formula & symmetry & method & remark & average volume per atom [Å3/atom] \\
\hline
RbTlI2 & R-3m & GGA-PBEsol & doubtful: it relaxed to a cell whose proportions differ from the given one's by over 8% & 45 \\
tetragonal ScTi$_{3}$P$_{2}$ & No. 107 & r²SCAN & - & 16 \\
Cs2InBiI6 & R-3 & HSE06 & - & 50 \\
Pd6Au2Ag & C2/m & SevenNet-l3i5 (machine-learned potential) & - & 16 \\
TiNb2Si5Ge & C2 & r²SCAN & - & 15 \\
orthorhombic ordered Zr$_{0.5}$Ti$_{0.5}$AsSe & No. 44 & PET-OMAD-S (machine-learned potential) & - & 19 \\
Zr2N & I41/amd & r2SCAN+SOC & - & 16 \\
Ti3Co2Ni & C2/c & GGA-PBEsol & - & 13 \\
orthorhombic SrBiCuS$_{2}$Se & No. 63 & GGA-PBEsol & - & 23 \\
rhombohedral IrPd$_{2}$AgO$_{6}$ & No. 146 & HISS+SOC & - & 12 \\
Mg3RhGa2 & Immm & PET-MAD-S 1.6 (machine-learned potential) & doubtful: it relaxed to a cell whose proportions differ from the given one's by over 8% & 18 \\
orthorhombic Sr$_{3}$AsBi & No. 59 & HSE06 & - & 36 \\
cubic Sc$_{6}$Ga$_{2}$O & No. 225 & HSE06 & - & 19 \\
hexagonal Hf$_{3}$CoNi$_{2}$Al$_{3}$ & No. 189 & vdW-DF3-opt2 & - & 15 \\
tetragonal Mo$_{2}$Pd$_{3}$ & No. 139 & MACE-MPA-0 (machine-learned potential) & - & 15 \\
Zr2Pt2S6TeSe & Cm & r2SCAN+D3(BJ) & - & 22 \\
Cd2ZnS2Te & Cm & MACE-MPA-0 (machine-learned potential) & - & 27 \\
hexagonal ZrTiGe & No. 189 & GGA-PBEsol & - & 18 \\
hexagonal ZnWN$_{2}$ & No. 194 & PET-OMAD-S (machine-learned potential) & - & 10 \\
monoclinic Ag$_{2}$AlBS$_{4}$ & No. 5 & HSE06 & - & 19 \\
trigonal BiSeBr & No. 156 & r2SCAN+D3(BJ) & - & 32 \\
tetragonal CsFe$_{2}$P$_{2}$ & No. 139 & r²SCAN & - & 20 \\
orthorhombic Mg$_{4}$La$_{2}$AuAg & No. 38 & GGA-PBEsol & - & 24 \\
hexagonal U$_{2}$Co$_{3}$Ge & No. 194 & GGA-PBEsol & - & 14 \\